Simulation summary

Cs2BiOF5 (No. 107)
functional: DFT (r2SCAN)
lowest optical phonon at the zone centre (negative if imaginary): 40.55 cm⁻¹
mean electronic relative permittivity: 2.221
long-wavelength refractive index (mean over directions): 1.490
birefringence (extraordinary less ordinary index): 0.034